Compound	Space group	Method	Result
Zr₂CO₆	P-1, triclinic	r²SCAN+rVV10	density 4.39 g/cm³; energy above competing phases 49 meV/atom; cohesive energy 7.03 eV/atom
Ba4PbC3	C2/m	HSE06	calculated least direct gap 0.53 eV